Calculations on AlC2Mn4Sn [P-6m2] with DFT-PBEsol (remark: not the ground state) yield a net spin moment of 0.88 μB per atom.
With TM, we obtain for a (001)-oriented slab of CoHf2Ni6 (thickness t ≈ 12 Å (ordered-cell indices)) a net spin moment of 0.18 μB per atom.
With DFT (LDA), we obtain for the (010) surface of Zr2VN3 [Immm] (8.9 Å film) a net spin moment of 0.00 μB per atom.
With DFT-HSE06, we obtain for CoPd4Al5 [P4/mmm] a net spin moment of 0.15 μB per atom.